Density, by material and method

Cs2KMoF6 (Fm-3m): calculated: PBE 4.17 g/cm³; r2SCAN 4.39 g/cm³; HSE06 4.278 g/cm³ | experiment: 4.32 g/cm³ (elpasolite, powder)
ilmenite NiTiO3: calculated: r2SCAN 5.13 g/cm³; HSE06 5.103 g/cm³; PBEsol 5.234 g/cm³ | experiment: 5 g/cm³ (hexagonal, 298 K); 5.08 g/cm³; 5.097 g/cm³
adamite (Zn2(AsO4)(OH)): calculated: r2SCAN+rVV10 4.51 g/cm³; r2SCANh 4.48 g/cm³; r2SCAN 4.45 g/cm³ | experiment: 4.475 g/cm³ (single crystal, 288 K); 4.4 g/cm³ (adamite)
AcBr3 (P63/m): calculated: r2SCAN 5.66 g/cm³; r2SCAN+rVV10 5.82 g/cm³ | experiment: 5.85 g/cm³ (printed as specific gravity)